DFT results

crystal	case	method	remark	EB(Cl 2p3/2) (adsorbate-free surface E_vac = 0, calibrated to one experimental line) [eV]
F/a-HfO2 at 6.7 F atoms nm⁻²	Cl atom (bonded to Al, and to Hf of the surface) of intact adsorbed AlMe2Cl, 0.84 nm⁻² coverage	r2SCAN ΔSCF on r2SCAN+rVV10 geometries	its lab check passed, but had no case like this; one small patch, and a learned potential made the glass; the surface is metastable, as it has a lower form	204.70
surface-hydroxylated (0001) α-Al2O3 (areal density of bridging OH = 15.3 nm⁻²)	Cl atom (in Cl2OV; bonded to V; accepting an H bond from O; Cl-V 2.24 Å) of the adsorbed product of the step O-H* + VOCl3 → O-VOCl2* + HCl, 0.73 nm⁻² coverage	HSE06 ΔSCF on r2SCAN+rVV10 geometries	its lab check passed, but had no case like this; the product may have lower forms	202.65